First-principles data

- Pt2Al (Pnma), Pd substituting for Pt (site 2 of 2), 6.25% Pd: r2SCAN+SOC DOS within ~0.4 eV of E_F 0.349 states/eV per atom
- tetragonal strontium gold copper silicide Sr₂Au₄CuSi₃ (P4̄m2), neutral copper-on-gold antisite defect (site 1 of 3), 30-atom supercell: DFT-r2SCAN DOS within ~0.4 eV of E_F 0.332 states/eV per atom
- La3Sc2Ge3 (P63/mcm): MS-B86bl DOS within ~0.4 eV of E_F 0.993 states/eV per atom
- triclinic hafnium zirconium tantalum nitride Hf₂Zr₅TaN₈ (P1), substitutional oxygen on the nitrogen site (site 8 of 8), 1-in-16 replacement: DFT-HSE06 DOS within ~0.4 eV of E_F 0.213 states/eV per atom
- rhombohedral scandium vanadium oxide Sc₃VO₆ (R3̄), substitutional hafnium on the vanadium site (site 2 of 2), 1-in-4 replacement: DFT-PBEsol DOS within ~0.4 eV of E_F 0.273 states/eV per atom, spin polarization ratio near the Fermi energy 99.84 %, total spin magnetic moment of the cell 7 μB, maximum local spin moment 1.796 μB
- hexagonal intermetallic BaPtZn (P6₃/mmc): vdW-DF3-opt1 (remark: doubtful) DOS within ~0.4 eV of E_F 0.406 states/eV per atom
- Sr2Rh4NiSb3 (P-4m2): DFT-PBEsol DOS within ~0.4 eV of E_F 0.783 states/eV per atom, spin polarization ratio near the Fermi energy -7.48 %, maximum local spin moment 0.417 μB
- orthorhombic tin germanide SnGe₁₁ (C222): DFT (LDA) DOS within ~0.4 eV of E_F 0.041 states/eV per atom
- SrAuP (P-6m2), Ba substituting for Sr (site 1 of 2), 1 in 12: rev-vdW-DF2 DOS within ~0.4 eV of E_F 0.186 states/eV per atom
- trigonal tantalum niobium nitride TaNb₇N₄ (P3m1), substitutional boron on the nitrogen site (site 2 of 4), 1-in-16 replacement: DFT-HSE06 DOS within ~0.4 eV of E_F 0.330 states/eV per atom
- rhombohedral hafnium tantalum niobium carbide HfTa₂Nb₂C₅ (R3̄m), substitutional titanium on the tantalum site, 1-in-8 replacement: DFT-r2SCAN DOS within ~0.4 eV of E_F 0.282 states/eV per atom
- orthorhombic hafnium zirconium silicide HfZrSi₂ (Pmc2₁): LAK DOS within ~0.4 eV of E_F 0.258 states/eV per atom
- tetragonal intermetallic PdCuZn₂ (P4/mmm): DFT-r2SCAN DOS within ~0.4 eV of E_F 0.311 states/eV per atom
- monoclinic tantalum tungsten molybdenum selenide TaW₂MoSe₈ (Cm), neutral tungsten vacancy (site 1 of 2), 24-atom supercell: rev-vdW-DF2 (remark: doubtful: the average over energy may be far from the value at the Fermi level itself, and can even change the other way) DOS within ~0.4 eV of E_F 0.415 states/eV per atom
- tetragonal intermetallic Fe₆Pt₃PdNi₂ (P4/mmm): rMS-RPBEl DOS within ~0.4 eV of E_F 0.667 states/eV per atom, spin polarization ratio near the Fermi energy -48.39 %, maximum local spin moment 3.018 μB
- cubic chromium carbide Cr₂₃C₆ (Fm3̄m), substitutional sulfur on the carbon site, 1-in-6 replacement: DFT-PBEsol DOS within ~0.4 eV of E_F 0.893 states/eV per atom
- trigonal tantalum tungsten germanide TaWGe (P31m), substitutional hafnium on the tantalum site, 1-in-9 replacement: DFT-PBEsol DOS within ~0.4 eV of E_F 0.450 states/eV per atom
- monoclinic hafnium zinc nitride Hf₄ZnN₂ (P2₁/m), neutral hafnium-on-zinc antisite defect, 28-atom supercell: DFT-PBEsol DOS within ~0.4 eV of E_F 0.412 states/eV per atom
- Ti2GaC MAX phase (P63/mmc), N substituting for C, 1 in 8: DFT-PBEsol DOS within ~0.4 eV of E_F 0.370 states/eV per atom
- rhombohedral nickel rhodium fluoride NiRhF₆ (R3̄), substitutional copper on the nickel site, 1-in-4 replacement: DFT-PBEsol DOS within ~0.4 eV of E_F 0.682 states/eV per atom, spin polarization ratio near the Fermi energy -44.60 %, total spin magnetic moment of the cell 10.93 μB, maximum local spin moment 1.744 μB
- YCu2Sb2S2O4 (I4/mmm), neutral Sb vacancy, 44-atom cell: DFT (LDA) DOS within ~0.4 eV of E_F 0.371 states/eV per atom
- rhombohedral intermetallic La₃Pt₂ (R3̄): DFT-PBEsol DOS within ~0.4 eV of E_F 0.956 states/eV per atom
- tetragonal La₂Ni₄GeSb₃ (P4̄m2), substitutional bismuth on the antimony site (4-fold site), 1-in-12 replacement: rev-vdW-DF2 DOS within ~0.4 eV of E_F 0.554 states/eV per atom
- tetragonal intermetallic NbCrNi₁₄ (P4/mmm), substitutional zinc on the nickel site (site 1 of 5), 1-in-28 replacement: DFT-r2SCAN DOS within ~0.4 eV of E_F 1.008 states/eV per atom, spin polarization ratio near the Fermi energy -34.70 %, maximum local spin moment 2.420 μB